With r2SCAN, we obtain for the (010) face of B24Ge7Sn in Cm (remark: may be polar) a γ_surf of 1.74 J/m².
Calculations on the (100) face of Cs2Mo3O12Ti in C2 with r2SCAN yield a γ_surf of 0.10 J/m².
Calculations on the (107) face of Cs2IIn2Sb2 in I4/mmm with r2SCAN+rVV10 yield a γ_surf of 0.28 J/m².
With r2SCAN+rVV10, we obtain for the (210) surface of RbRu(CN)3 in Fm-3m (remark: perhaps lowered by a distortion) a γ_surf of 0.90 J/m².
With r2SCAN, we obtain for the (110) face of copper aluminum oxide in Pna21 a γ_surf of 1.14 J/m².
Calculations on the (132) surface of Al5Sb3Te3 in Pmm2 with r2SCAN+rVV10 yield a γ_surf of 0.65 J/m².
With r2SCAN+rVV10, we obtain for the (02-21) surface of NF3 in P-3 (remark: perhaps lowered by a distortion) a γ_surf of 0.06 J/m².
With r2SCAN, we obtain for the (110) face of Cs4Se4V in P42/nmc a γ_surf of 0.10 J/m².